Computed values

| crystal | symmetry | system | method | remark | activation energy for diffusion with a frozen-in vacancy concentration [eV] |
|---|---|---|---|---|---|
| cubic intermetallic ScAl | No. 221 | Ca diffusion by exchange with a vacancy, on Sc's site, paired with a vacancy of Sc | RPBE on r2SCAN geometries | the same calculation in r2SCAN missed its lab check; the whole cell distorts, so it may depend on the cell's size; an upper bound | 1.42 |